C4Hf5Zr [C2/m, #12] / linear response in r2SCAN / total EPC strength: 1.19